α-cristobalite SiO2(101) with 4.9 single silanols per nm², etch step (*O)2ZrF2 + H2O(g) → (*O)ZrF2(OH)···*OH (H2O adding across the Zr-O back bond; once the site has reacted with 1 HF; Zr in place of the reacting Si atom; the site also has a dative bond to *OH), 1.63 nm² cell; RPBE//r2SCAN+rVV10 (remark: r2SCAN+rVV10 missed its lab check on barriers); activation energy from the adsorbed state: 0.75 eV; transition-state energy minus the sum of the isolated reactant energies: 0.35 eV; E_a,rev: 0.05 eV
mono-H-terminated Si(100)-(2×1) (one H bonded to each dimer atom), etch step (*Si)SiF3 + HF(g) + HF(g) → *SiH + HF(g) + SiF4(g) (HF breaking the last Si-Si back bond, with a second HF as the proton's relay; once the site has reacted with 2 HF), A = 1.18 nm² per surface cell; ωB97M-V//r2SCAN+rVV10 (remark: r2SCAN+rVV10 missed its lab check on barriers); activation energy from the adsorbed state: 1.78 eV; relative energy of the transition state, with the separated reactants as zero: 1.12 eV; reverse reaction barrier with an intermediate as the initial state: 3.08 eV
Si0.5Ge0.5(100), with OH on each dimer's Si and H on its Ge, on alternate sides of the row, reaction O-H* + SiMe3(NMe2) → O-SiMe3* + HNMe2 (first ligand exchange), lateral cell area of 1.22 nm²; HSE06-D3(BJ)//r2SCAN+rVV10 (remark: r2SCAN+rVV10 missed its lab check on barriers; one random arrangement of the alloy); activation energy from the adsorbed state: 0.50 eV; ΔE‡ measured from the infinitely separated reactants: -0.37 eV; activation energy of the reverse reaction starting from the adsorbed products: 1.07 eV